[ωB97M-V//r2SCAN+rVV10] amorphous HfO₂ with 6.7 OH per 100 Å² of surface, reaction [C4H9S]* + HfCp(OMe)3 → OMe* + [C4H9S]Hf(C5H5)(OMe)2 (HfCp(OMe)3 = (cyclopentadienyl)trimethoxohafnium) at a full inhibitor layer of butanethiol (bound by BuSH + OH* → C4H9S* + H2O; 3.3 per nm²), less one molecule per cell,, 1.19 nm² cell (remark: not checked against measurements; one patch of a glass that a learned potential made): reaction energy (from the separated reactants to the separated products) = 1.37 eV
[optB88-vdW//r2SCAN+rVV10] amorphous SiO₂ with 4.1 OH per nm² after the reaction O-H* + MoCp2H2 → O-MoH(C₅H₅)₂* + H₂, reaction MoH(C5H5)2* + H2 → MoH2(C5H5)2* + H* (with that H on an atom that held the fragment, and then MoC10H12 leaves to the gas), 1.45 nm² cell (remark: not checked against measurements; one patch of a glass that a learned potential made; the precursor's own reaction is doubtful; the slab has a lower form): reaction energy (from the separated reactants to the adsorbed products) = -0.15 eV, reaction energy (from the separated reactants to the separated products) = 1.23 eV, desorption energy of the gaseous product = 1.38 eV
[optB88-vdW//r2SCAN+rVV10] bare TiN(100), reaction C6H5S* + H2 → PhSH + H* at a full inhibitor layer of benzenethiol (bound by PhSH → C6H5S* + ½ H2; 2.8 per nm²), 1.78 nm² cell (remark: r2SCAN+rVV10 missed its lab check on layers' densities and losses; other bonds change too): reaction energy (from the separated reactants to the separated products) = 2.34 eV, desorption energy of the gaseous product = 1.61 eV
[optB88-vdW//r2SCAN+rVV10] clean (100) surface of copper, reaction HfCp(NMe2)3 → Hf(C5H5)(NMe2)2* + NMe2* (HfCp(NMe2)3 = (cyclopentadienyl)tris(dimethylamido)hafnium), 1.01 nm² cell (remark: not checked against measurements): reaction energy (from the separated reactants to the adsorbed products, with the surface annealed) = -1.51 eV
[r2SCAN+rVV10] clean (0001) surface of ruthenium, reaction Ru(acac)3 → Ru(acac)2* + acac* (Ru(acac)3 = tris(acetylacetonato)ruthenium), 1.57 nm² cell (remark: not checked against measurements): reaction energy (from the separated reactants to the adsorbed products) = -4.64 eV